r2SCAN+rVV10 run on Si(100)-(2×1), with one Cl on each dimer atom, etch step Cl(g) → Cl (on its neighbour Si), with the surface's C-Si (the named bond) parted (the first reaction of Cl• near the C-Si dimer bond of (*Si)2(*SiCl)CCl; C in place of the reacting Si atom), 1.18 nm² cell (remark: without the halogen atom's spin-orbit coupling) finished: ZPE correction to the adsorption energy before reaction = 0.01 eV